Computed values

Task: estimate the ωB97M-V//r2SCAN+rVV10 result for the reaction O-H* + Hf(NEtMe)4 → O-Hf(NEtMe)3* + HNEtMe (first ligand exchange) on α-cristobalite SiO2(101) with 4.9 single silanols per nm² (1.63 nm² cell) (remark: not checked against measurements).
Answer: adsorption energy before reaction (negative if bound) -1.16 eV and overall reaction energy at the best site found, separated reactants to separated products -2.09 eV

Q: What does ωB97M-V//r2SCAN+rVV10 with a CCSD(T) cluster correction give for the etch step (*Si)SiHF2 + HF(g) → *SiH + SiHF3(g) (HF breaking the last Si-Si back bond) on Si(111), with one H on each top Si atom (1.15 nm² cell) (remark: not checked against measurements)?
A: The adsorption energy before reaction (negative if bound) is -0.27 eV, the reaction energy at infinite separation of both reactants and products is -1.46 eV, the energy of the adsorbed product state with respect to the separated reactants is -1.62 eV and the energy change on desorption of the gaseous product is 0.16 eV.

Task: estimate the ωB97M-V//r2SCAN+rVV10 result for the reaction O-H* + SiMe3(NMe2) → O-SiMe3* + HNMe2 (first ligand exchange) on hydroxylated α-Al2O3(0001), with 5.1 terminal OH and 5.1 bridging OH per nm² (1.37 nm² cell) (remark: not checked against measurements).
Answer: adsorption energy before reaction (negative if bound) -0.67 eV, E_rxn (separated products vs. separated reactants) -0.99 eV, pre-desorption reaction energy, from separated reactants to adsorbed products -1.31 eV and ΔE_des of the gaseous product 0.32 eV

Q: What does rev-vdW-DF2//r2SCAN+rVV10 give for the reaction H2O(g) → OH* + H* (dissociative adsorption; OH goes to the Ga atom and H to the N atom) at two bonded surface atoms (bare Ga and bare N) on GaN(112̄0) surface without adsorbates (1.14 nm² cell) (remark: not checked against measurements)?
A: The adsorption energy before reaction (negative if bound) is -1.42 eV and the energy of reaction, from isolated reactants to product is -1.49 eV.

Task: estimate the RPBE//r2SCAN+rVV10 result for the reaction B(CH3)3(g) → B(CH3)2* + CH3* (dissociative adsorption; B(CH3)2 goes to the C atom and CH3 to the Si atom) at two bonded surface atoms (bare Si and bare C) on otherwise H-covered 4H-SiC(11-20) (1.07 nm² cell) (remark: not checked against measurements).
Answer: adsorption energy before reaction (negative if bound) 0.24 eV and energy of reaction, from isolated reactants to product -0.59 eV

Q: What does r2SCAN+rVV10 give for the reaction N-SiH2I* + NH3 → N-SiH2(NH2)* + HI (co-reactant's ligand exchange; following N-H* + SiH2I2 → N-SiH2I* + HI; the grafted Si is bonded to one NH of the surface) on β-Si₃N₄(0001) with mixed NH₂ (6.0 per nm²) and NH (6.0 per nm²) termination (1.50 nm² cell) (remark: not checked against measurements)?
A: The adsorption energy before reaction (negative if bound) is -0.33 eV, the E_rxn (separated products vs. separated reactants) is 0.50 eV, the pre-desorption reaction energy, from separated reactants to adsorbed products is -0.58 eV and the ΔE_des of the gaseous product is 1.08 eV.

Task: estimate the rev-vdW-DF2//r2SCAN+rVV10 result for the etch step (*Ge)2(*GeH)GeF + HCl(g) → (*Ge)2GeClF + *GeH2 (HCl breaking the Ge-Ge dimer bond) on hydrogen-passivated Ge(100)-2×1 surface with one hydrogen atom on each dimer atom (1.28 nm² cell) (remark: not checked against measurements).
Answer: reactant adsorption energy (negative if bound) -0.33 eV and ΔE_rxn from isolated reactants to product -0.71 eV

Task: estimate the HSE06-D3(BJ)//r2SCAN+rVV10 result for the reaction (O)2Zr(NEtMe)2* + H2O → (O)2Zr(NEtMe)(OH)* + HNEtMe (co-reactant's ligand exchange; following O-H* + Zr(NEtMe)4 → O-Zr(NEtMe)3* + HNEtMe and then O-H* + O-Zr(NEtMe)3* → (O)2Zr(NEtMe)2* + HNEtMe; the grafted Zr is bonded to four O of the surface) on hydroxylated monoclinic ZrO2(-111), with 4.5 bridging OH per nm² (1.33 nm² cell) (remark: not checked against measurements; the reference surface relaxed to a lower form).
Answer: adsorption energy before reaction (negative if bound) -1.34 eV, E_rxn (separated products vs. separated reactants) 0.82 eV, overall reaction energy at the best site found, separated reactants to separated products -0.34 eV, pre-desorption reaction energy, from separated reactants to adsorbed products -1.19 eV and ΔE_des of the gaseous product 2.00 eV

Q: What does r2SCAN+rVV10 give for the etch step *HfF3 + HF(g) → *HfF3-F + H (on 1 OH) (HF splitting its H-F bond; once the site has reacted with 3 HF) on clean m-HfO₂(001) (1.06 nm² cell) (remark: not checked against measurements; the surface is metastable, as it has a lower form)?
A: The adsorption energy before reaction (negative if bound) is -0.67 eV and the reaction energy referenced to the separated reactants is -1.44 eV.

Q: What does r2SCAN+rVV10 give for the ligand transfer F* + SOCl2 → Cl* + SOFCl, which hands Cl to a top Zn atom (originally bonded to 4 F and 1 O) on surface-fluorinated wurtzite ZnO(101̄0), θ(F) = 11.9 nm⁻² (1.34 nm² cell) (remark: not checked against measurements; the surface is metastable, as it has a lower form)?
A: The adsorption energy before reaction (negative if bound) is -0.61 eV, the energy of the adsorbed product state with respect to the separated reactants is -0.47 eV and the energy of the separated products relative to the separated reactants, in the most stable surface configuration found is -0.63 eV.